DFT results

The Hᵢ–V_N center in hexagonal BN (at the measured lattice, charge +1, spin 1/2, about Cs symmetry, nucleus: B with 3 N at 1.43 to 1.47 Å, 2.43 Å from the atom with the most spin, mean of 2 alike) was studied in r2SCAN on HSE06 geometries (remark: this charge is never the stable one; in a test radical the isotropic part was over 25% off the all-electron value), where its isotropic ¹¹B hyperfine coupling a equals 12.7 MHz and its axial ¹¹B hyperfine coupling b (A∥ = a + 2b) equals 1.59 MHz.